Tl2SbI5 (space group C2/m)
functional: r²SCAN+rVV10
5p orbital population per I atom (occupied states): 5.2
occupied I 5p band center relative to the valence band maximum: -1.85 eV

C14H18ClN3O4 (space group P-1, No. 2)
functional: r²SCAN+rVV10
2p orbital population per N atom (occupied states): 3.3
occupied N 2p band center relative to the valence band maximum: -5.66 eV
3p orbital population per Cl atom (occupied states): 5.7
occupied Cl 3p band center relative to the valence band maximum: -1.03 eV

Li2MoCl6 (space group R-3, No. 148)
functional: r²SCAN+U+rVV10
4d orbital population per Mo atom (occupied states): 4.4
3p orbital population per Cl atom (occupied states): 5.5
occupied Cl 3p band center relative to the valence band maximum: -2.18 eV

Y4AlSb (space group F-43m)
functional: r²SCAN
4d orbital population per Y atom (occupied states): 2.1
occupied Y 4d band centre relative to EF: -1.51 eV
3p orbital population per Al atom (occupied states): 2.4
occupied Al 3p band centre relative to EF: -1.74 eV
5s orbital population per Sb atom (occupied states): 1.5
occupied Sb 5s band centre relative to EF: -9.87 eV

RuIBr2 (space group Amm2)
functional: r²SCAN+rVV10
4d orbital population per Ru atom (occupied states): 6.9
occupied Ru 4d band centre relative to EF: -2.43 eV
5p orbital population per I atom (occupied states): 5.0
occupied I 5p band centre relative to EF: -2.83 eV
4p orbital population per Br atom (occupied states): 5.2
occupied Br 4p band centre relative to EF: -3.26 eV

La3Cu2In7 (space group R-3m)
functional: r²SCAN
5s orbital population per In atom (occupied states): 1.1
occupied In 5s band centre relative to EF: -5.76 eV
5p orbital population per In atom (occupied states): 2.2
occupied In 5p band centre relative to EF: -2.90 eV

MgFe3Ru3P4 (space group P-6m2, No. 187)
functional: r²SCAN
3d orbital population per Fe atom (occupied states): 6.7
occupied Fe 3d band centre relative to EF: -3.01 eV
4d orbital population per Ru atom (occupied states): 7.5
occupied Ru 4d band centre relative to EF: -3.14 eV
3p orbital population per P atom (occupied states): 3.7
occupied P 3p band centre relative to EF: -5.35 eV

Cu2CdI2Br2 (space group P2)
functional: r²SCAN+rVV10
3d orbital population per Cu atom (occupied states): 9.9
occupied Cu 3d band center relative to the valence band maximum: -1.09 eV
4d orbital population per Cd atom (occupied states): 10
occupied Cd 4d band center relative to the valence band maximum: -9.07 eV
5p orbital population per I atom (occupied states): 5.5
occupied I 5p band center relative to the valence band maximum: -3.25 eV